DFT results

r2SCAN meta-GGA run on hexagonal Br3La, substitutional I impurity at the Br site, site fraction 1/18 finished: substitutional energy = 0.76 eV